Simulation summary

compound  symmetry  system  method  remark  result
CdI2-type hafnium(IV) selenide  -  two-dimensional crystal, 4 layers  rev-vdW-DF2  -  direction-averaged hole mass mh (harmonic mean) 0.183 m0
rhombohedral Hf3S5Se  R3  two-dimensional crystal, 2 layers  r2SCAN+D3(BJ)  -  direction-averaged hole mass mh (harmonic mean) 0.267 m0
cubic AuScGe  F-43m  -  SCAN  -  direction-averaged hole mass mh (harmonic mean) 0.205 m0
monoclinic Bi3SbTe6  Pm  two-dimensional crystal, 2 layers  r2SCAN+D3(BJ)  -  direction-averaged hole mass mh (harmonic mean) 6.337 m0
orthorhombic Ga2Tl2SeS3  Pma2  -  PBE  -  direction-averaged hole mass mh (harmonic mean) 0.576 m0
In4TeSe2S  Pm  -  PBE+D3(BJ)  -  direction-averaged hole mass mh (harmonic mean) 0.187 m0; isotropic shear modulus μ (Hill approximation) 14.49 GPa; Hill Young's modulus EH 36.53 GPa; highest Γ-point phonon frequency of the simulation cell 262.4 1/cm; formation energy referenced to the Pm phases of In4Se3S and In4Te3S 8.016 meV atom⁻¹; Poisson's ratio from the Hill-averaged bulk and shear moduli 0.261
LuInGaAlO6  Cm  -  PBE  doubtful  direction-averaged hole mass mh (harmonic mean) 2.442 m0
monoclinic Bi4S3Se3  Pm  -  r2SCAN+rVV10  -  direction-averaged hole mass mh (harmonic mean) 1.675 m0
trigonal GaAlIn2Te4  P3m1  -  r2SCAN+D3(BJ)  -  direction-averaged hole mass mh (harmonic mean) 0.284 m0; isotropic shear modulus μ (Hill approximation) 14.25 GPa; Hill Young's modulus EH 35.77 GPa; formation energy referenced to the P-6m2 phases of InGaTe2 and InAlTe2 -4.719 meV atom⁻¹; Poisson's ratio from the Hill-averaged bulk and shear moduli 0.255
trigonal GaInSe2  P3m1  two-dimensional crystal, 1 layer  LDA  -  direction-averaged hole mass mh (harmonic mean) 0.319 m0
BaSrF4  R-3m  -  PBEsol  doubtful  direction-averaged hole mass mh (harmonic mean) 3.760 m0
monoclinic In2TeSe  Cm  two-dimensional crystal, 2 layers  LDA  -  direction-averaged hole mass mh (harmonic mean) 1.878 m0
trigonal HfSSe  P3m1  two-dimensional crystal, 1 layer  r2SCAN  -  direction-averaged hole mass mh (harmonic mean) 0.221 m0
monoclinic SnGe2SiO8  Pm  -  optB88-vdW  -  direction-averaged hole mass mh (harmonic mean) 1.466 m0
monoclinic Zn6CdMgO8  Pm  -  AM05  -  direction-averaged hole mass mh (harmonic mean) 0.638 m0; formation energy referenced to the Pm phases of MgZn3O4 and CdZn3O4 3.571 meV atom⁻¹
PbCdSSe  R3m  -  optB86b-vdW  -  direction-averaged hole mass mh (harmonic mean) 0.474 m0
monoclinic SnGeSSe  Pm  -  LDA  -  direction-averaged hole mass mh (harmonic mean) 0.614 m0
monoclinic Th2SeS5  Pm  two-dimensional crystal, 1 layer  rVV10  -  direction-averaged hole mass mh (harmonic mean) 0.733 m0
monoclinic SnGeSi4O12  C2  -  LDA  -  direction-averaged hole mass mh (harmonic mean) 3.465 m0
tetragonal AlGaP2  P-4m2  -  LDA  -  direction-averaged hole mass mh (harmonic mean) 0.273 m0
cubic Al4YLa3O12  Im-3m  -  r2SCAN  doubtful  direction-averaged hole mass mh (harmonic mean) 0.872 m0
trigonal Al3Ga2InP6  P31m  -  PBEsol  -  direction-averaged hole mass mh (harmonic mean) 0.309 m0; isotropic shear modulus μ (Hill approximation) 44.01 GPa; Hill Young's modulus EH 112.2 GPa; highest Γ-point phonon frequency of the simulation cell 423.2 1/cm; formation energy referenced to the P3m1 phases of InAlP2 and GaAlP2 -5.484 meV atom⁻¹; Poisson's ratio from the Hill-averaged bulk and shear moduli 0.274
MgZnLa4O8  Cmmm  -  PBE+D3(BJ)  doubtful  direction-averaged hole mass mh (harmonic mean) 1.468 m0
Na2Zn3Te4  P-43m  -  PBEsol  -  direction-averaged hole mass mh (harmonic mean) 0.244 m0; isotropic shear modulus μ (Hill approximation) 7.37 GPa; Hill Young's modulus EH 20.59 GPa; C11 46.65 GPa; C12 26.39 GPa; C44 5.95 GPa